## Sc3In2YN6 (Amm2)
GGA-PBEsol results
remark: without LO-TO splitting
highest zone-center phonon frequency: 572 cm-1

## IrSbP (P21/c, #14), (001)-plane biaxial strain: +3%, cell clamped out of plane
r2SCAN meta-GGA results
remark: without LO-TO splitting
highest zone-center phonon frequency: 421 cm-1

## Te3SeO8 (C2), at 8 GPa
HSEsol results
remark: without LO-TO splitting
highest zone-center phonon frequency: 860 cm-1

## Ca2HgGe (Fm-3m)
DFT-LDA results
remark: without LO-TO splitting
highest zone-center phonon frequency: 191 cm-1